Calculated properties

NaSrLaBr$_{6}$ (P3, trigonal), neutral native sodium interstitial (Na$_{i}$), calculated in a cell of 27 atoms; DFT (PBEsol) (remark: doubtful: the moment doesn't fit the electron count, so bands are partly filled on this k-mesh); net spin moment of the cell 0.781 μB; largest spin moment on one atom 0.187 μB
AgCrTiS$_{4}$ (P2, monoclinic), neutral antisite chromium on the titanium sublattice (CrTi) (site 1 of 2), calculated in a cell of 28 atoms; GAM; net spin moment of the cell 14 μB; largest spin moment on one atom 3.107 μB
tin dichloride (C2/m, monoclinic), neutral copper interstitial (Cu$_{i}$), calculated in a cell of 27 atoms; r²SCAN+rVV10; net spin moment of the cell 1 μB; largest spin moment on one atom 0.216 μB
Ca7CuPt2O12 (C2), In substituting for Pt, 1 in 4; r2SCAN meta-GGA; net spin moment of the cell 1 μB; largest spin moment on one atom 0.618 μB